Computed values

[PBEsol ΔSCF on r2SCAN+rVV10 geometries] bare monoclinic HfO2(-111), N atom (bonded to 3 C, and to Hf of the surface) of intact adsorbed NMe3, coverage 0.76 per nm² (remark: not checked against measurements): core-level N 1s binding-energy shift (relative to N bonded to 3 C in gaseous NMe3) = 0.73 eV